r2SCAN meta-GGA run on cubic Al₃Sc in Pm3̄m, L1₂ structure, shear on (110) along [001], all other stresses relaxed (remark: past the first instability in r2SCAN) finished: shortest Al–Al bond length at peak stress among bonds present in the unstrained crystal = 2.68 Å, max. Al-Al interatomic distance at max. stress (zero-strain neighbor list) = 3.39 Å, min. Al-Sc distance at max. stress (neighbors defined at zero strain) = 2.68 Å, maximum Al–Sc bond length at peak stress (bonds as defined in the unstrained crystal) = 3.39 Å